Within HSE06+D3, monoclinic SiH$_4$ (silane) (C2/c) (under an applied pressure of 2 GPa) is found to have a theoretical energy band gap of 6.50 eV.
Within HSE06+D3(BJ), trigonal Pt$_3$TeS$_3$Se$_2$ (P3m1) (-3% equibiaxial strain in (0001), other strain components zero) is found to have a theoretical energy band gap of 0.00 eV.
Within r2SCAN, tetragonal W$_2$CoNiAl$_4$ (P4mm) is found to have a theoretical energy band gap of 0.00 eV.
rhombohedral Nb$_4$TiC$_5$ (R$\bar{3}$m) was studied in r2SCAN, where its theoretical energy band gap equals 0.00 eV.
Within HSE06, rhombohedral ordered AlP$_{0.125}$As$_{0.625}$Sb$_{0.25}$ (R3m) (+1% equibiaxial strain in (11$\bar{2}$0), other strain components zero) is found to have a theoretical energy band gap of 1.12 eV.
tetragonal FeGeOS (P4/nmm) was studied in HSE06, where its theoretical energy band gap equals 0.00 eV.
Within HISS, trigonal CaLaPd$_2$Pb$_2$ (P$\bar{3}$m1) is found to have a theoretical energy band gap of 0.00 eV.
Within DD-RSH-CAM, monoclinic ordered Sr$_{0.5}$Ca$_{0.5}$Mg$_2$O$_3$ (C2/m) ((001) plane strained biaxially by +0.5%) is found to have a theoretical energy band gap of 6.52 eV.
Within PBEsol+DMFT, cubic Co$_8$Mn$_3$FeGa$_4$ (Pm$\bar{3}$m) is found to have a theoretical energy band gap of 0.00 eV.
Within PBEsol, Cd3Be2S5 (Imm2) is found to have a theoretical energy band gap of 1.81 eV.
PbAu2SiSe4 (I222) (on the lattice of BaAu2SiSe4) was studied in HSE06, where its theoretical energy band gap equals 1.24 eV.
Within HSE06, monoclinic ordered Y$_3$Sc$_{0.5}$In$_{0.5}$N$_4$ (P2/m) is found to have a theoretical energy band gap of 1.47 eV.
Within PBEsol+D3(BJ), trigonal Ga$_3$B$_3$As$_4$Bi$_2$ (P3m1) (at the lattice parameters of Ga$_3$B$_3$As$_4$Sb$_2$) is found to have a theoretical energy band gap of 0.00 eV.
InGaAl3Sb5 (Cm) (+1.6% biaxial strain in the (001) plane) was studied in PBEsol, where its theoretical energy band gap equals 0.50 eV.
tetragonal CaFe$_2$B$_2$ (I4/mmm) was studied in HSE06, where its theoretical energy band gap equals 0.00 eV.
trigonal ordered W$_{0.5}$Mo$_{0.5}$S$_{0.25}$Se$_{1.75}$ (P3m1) was studied in HSE06@PBE, where its theoretical energy band gap equals 1.07 eV.